Computed values

crystal  symmetry  system  functional  result
HfZr3O8  Pmm2  Bi substituting for Zr (site 2 of 2), 1 in 6  GGA-PBE  calculated widest gap near the Fermi level 2.947 eV; calculated gap between filled and empty levels 0.038 eV
Sb2Se2Te  R-3m  sheet, 1 layer  HSE  electron affinity 4.6 eV